Simulation summary

formula  case  theory  remark  result
amorphous In-Ga-Zn oxide (In:Ga:Zn = 1:1:2)  Zn atom (bonded to 4 O; 3.69 Å from the defect) at an O vacancy (charge 0; the missing O was bonded to 2 Ga and 1 Zn; nearest metals Ga at 1.6 Å, Ga at 1.6 Å, Zn at 2.4 Å, Zn at 3.2 Å and Zn at 3.6 Å)  LAK on r²SCAN geometries  such values missed their lab check; a learned potential made the glass; the sign means little, as η is near 1  zinc-67 quadrupolar coupling C_Q -23.9 MHz
asymmetrical (-2 2 7)/(-5 5 3) tilt grain boundary formed by a 45.0° relative rotation around [110] in the CsCl-type phase of RuAl  -  PBEsol + Landauer transport  the same calculation in r2SCAN missed its lab check on pure metals' clean boundaries; a lower structure may exist  area-normalized resistance 1.38 fΩ m²; mean electron reflectivity seen from the (-2 2 7) grain 64.4 %; mean electron reflectivity seen from the (-5 5 3) grain 65.8 %; Landauer conductance per unit area 0.4727 ×10¹⁵ S/m²
amorphous InGaZnO4 of low density (5.53 g/cm³)  Zn atom (bonded to 4 O at 1.92 to 2.03 Å), defect-free, quenched sample 4  HSE06 on r²SCAN geometries  such values missed their lab check; a learned potential made the glass; the sign means little, as η is near 1  zinc-67 quadrupolar coupling C_Q -13.3 MHz
a-SiO$_2$ with an OH site density of 4.1 sites/nm²  reaction O-H* + Mo(NtBu)2(NMe2)2 → O-Mo(NtBu)2(NMe2)* + HNMe2 (Mo(NtBu)2(NMe2)2 = bis(tert-butylimido)bis(dimethylamido)molybdenum) at a full inhibitor layer of trimethoxy(propyl)silane (bound by Si(nPr)(OMe)3 + H* → SiC5H13O2* + CH4O; 2.8 per nm²), less one molecule per cell,, 1.45 nm² cell, gas at 10 Pa  transition-state theory on r²SCAN+rVV10  not checked against measurements; one patch of a glass that a learned potential made; the slab has a lower form; with estimated vibrations  log10 of the net turnover frequency in s⁻¹ at 150 °C, neglecting competing reactions -4.6; log10 of the net turnover frequency in s⁻¹ at 250 °C, neglecting competing reactions -4.9; log10 of the net turnover frequency in s⁻¹ at 350 °C, neglecting competing reactions -5.0
freestanding (-101)-oriented monoclinic Hf$_{0.5}$Zr$_{0.5}$O$_2$ (P21/c) thin film with a thickness of 8 cation layers  Hf and Zr in alternate planes, with 3 H2O taken up on each face per 35 Å² cell  r²SCAN+rVV10  not checked against measurements; sensitive to the arrangement of H; the k-mesh can miss a band edge  ionisation energy I (mean of top and bottom faces) 6.39 eV; E$_{ea}$ averaged over the two sides 1.98 eV; theoretical E$_g$ (counting any surface states) 4.41 eV
gas-phase reaction NiMe2(cod) → NiMe2 + cod  cod: 1,5-cyclooctadiene  PBE0-D3(BJ)  not checked against measurements; a ground state's spin is unsure  bond dissociation enthalpy at 298 K 143.3 kJ/mol; entropy of reaction at 298 K and 1 bar 224 J/(mol K)
non-crystalline SiCN hydrogenated to 39 at.% H (cell formula Si$_{36}$N$_{22}$C$_{28}$H$_{54}$)  reaction Si-CH3 + CH3OH → Si-OCH3 + CH4 of one molecule with one Si-CH3 bond, at one 1.87 Å bond picked as typical, with the attacked Si bonded to 1 H and 3 C, and the leaving C to 3 H and 1 Si at angles of 105°, 113° and 114° to the bond  PBE0-D3(BJ) on r²SCAN+rVV10 geometries  barely checked against measurements; the glass is a bond-switching model; probably about 0.2 eV too low, to judge by coupled cluster on molecules  relative TS energy ΔE$_{TS}$ (w.r.t. the gas-phase reactant and guest-free glass) 1.97 eV; energy barrier relative to the most stable pre-reaction complex at the bond 2.63 eV
non-crystalline In–Ga–Zn oxide with [In]:[Ga]:[Zn] = 2:1:2  O atom (neighbours Zn at 1.93 Å (which has 3 O), In at 2.04 Å (5 O), In at 2.09 Å (5 O); 3.02 Å from the defect) at an O vacancy (charge +1; the missing O was bonded to 1 In and 3 Zn; nearest metals Zn at 1.5 Å, Zn at 2.1 Å, In at 2.5 Å, Zn at 3.5 Å and Ga at 3.6 Å)  r2SCAN  a learned potential made the glass; it may ionize in a larger cell; this form is never the stable one in HSE06  s-channel spin population in the atom's projector augmented-wave sphere 0.003 electrons; p component of the local spin magnetization in the PAW sphere 0.035 electrons
peroxide center from intrinsic hole trapping (q = +2) in amorphous indium-gallium-zinc oxide with a metal atom ratio of 2:3:1  on atoms within a few Å of an O site at the top of the valence band, originally bonded to Ga at 1.80 Å, Ga at 1.90 Å, Ga at 2.01 Å, Fermi level at the conduction band minimum, against the perfect film  HSE06  a learned potential made the glass; not checked against measurements, and a related check on crystals missed; one site in one model  defect formation energy E^f[X^q] for q = +2 4.01 eV
amorphous Ga-Zn-O with Ga:Zn = 2:1  O atom (bonded to 3 Ga; 3.82 Å from the defect) at an O vacancy (charge +2; the missing O was bonded to 3 Ga; nearest metals Ga at 2.0 Å, Ga at 2.2 Å, Ga at 2.4 Å, Zn at 3.1 Å and Ga at 3.1 Å)  LAK on r²SCAN geometries  such values missed their lab check; a learned potential made the glass  ¹⁷O quadrupole coupling constant (C_Q) 5.78 MHz
gaseous PbF⁻  triplet, anion of: lead monofluoride  ωB97X-D3(BJ)  -  Pb–F distance 2.162 Å
unimolecular decomposition of SiCl$_3$I(g) to SiCl$_3$(g) and I(g)  -  CCSD(T)//ωB97X-D3(BJ)  not checked against measurements  bond dissociation energy D_0 3.06 eV